| Formula | Space group | Case | experiment | Method | Remark | Calculated band gap [eV] |
|---|---|---|---|---|---|---|
| BeCu2GeO4 | I-4 | - | - | HSE06 | doubtful | 1.44 |
| BMg2N3Zn | P6_3/mmc | under biaxial strain of -0.75% in the (0001) plane | - | DD-PBE0 | - | 2.46 |
| GaNi7 | I4/mmm | - | - | PBEsol | - | 0.00 |
| AuSi2Sr | Cmcm | - | - | HSE06 | - | 0.00 |
| NaLiInGaS4 | C2 | - | - | PBEsol | - | 1.54 |
| Al3B2N4P | I-4m2 | - | - | LAK | - | 1.91 |
| Ga3InP2Sb2 | Cmm2 | - | - | SG4 | - | 0.00 |
| TiNiCu2 | P4/nmm | - | - | LDA | - | 0.00 |
| AgNiS2 | P6_3/mmc | - | - | LDA | - | 0.00 |
| rock-salt yttrium monoselenide | - | 1.5 GPa | YSe (Fm-3m) at ambient pressure: band gap = 0 eV (a metal, no gap) | rSCAN | - | 0.00 |
| AgGa2PSe2 | I-4m2 | +1% biaxial strain in the (001) plane, other dimensions held | - | HSEsol | - | 1.10 |
| ruthenium triiodide | P6_3/mcm | +1.5% shear, axes [0001] and [1-100] | - | rev-vdW-DF2 | - | 0.00 |